Task: estimate the r²SCAN+rVV10 result for the (110) surface of Hf4AlSi (I422).
Answer: surface energy σ 2.66 J m⁻²